MACE-MPA-0 (machine-learned potential) gives ordered AlP₀.₅As₀.₅ (F4̄3m) a lowest optical phonon at the zone centre (negative if imaginary) of 84.66 cm⁻¹.

SevenNet-l3i5 (machine-learned potential) gives Fe₂AsBr (P6̄m2) a lowest optical phonon at the zone centre (negative if imaginary) of -87.70 cm⁻¹.

PBE predicts that ordered CdSe₀.₅S₀.₅ (P4̄m2) (+0.75% biaxial strain in the (001) plane) has a lowest optical phonon at the zone centre (negative if imaginary) of 49.04 cm⁻¹.

PBEsol gives pyrochlore Y₂Hf₂O₇ (at 16 GPa) a lowest optical phonon at the zone centre (negative if imaginary) of 76.77 cm⁻¹.